First-principles data

| crystal | space group | system | functional | remark | result |
|---|---|---|---|---|---|
| CuSn2S4 | No. 227 | neutral S_Cu, 28-atom supercell, referenced to the pure elements | LDA | doubtful: it includes the strain energy of another functional's geometry | ΔEf 1.39 eV |
| chalcopyrite AgAlTe2 | - | Zn_Ag, 1 of 8 replaced | r2SCAN | - | substitutional energy 0.94 eV |